Simulation summary

When Sc2RuPd in P4/mmm (on the lattice of Sc2RuNi) is calculated with BEEF-vdW (remark: doubtful), the average electron speed at the Fermi level is 4.772 10⁵ m/s.

When CaAg in Cmcm is calculated with GGA-PBEsol, the minimum optical phonon frequency ω_min at the Γ point (imaginary modes negative) is 78.76 cm^-1.

We ran HSE on CdIn2SiP4 in I-42m and found that its highest zone-center phonon frequency of the computed cell is 464.7 cm^-1.

We ran GGA-PBEsol on Mg2PdNi in P4/mmm and found that its c-axis resistivity–mean free path product is 8.282 10⁻¹⁶ Ω m².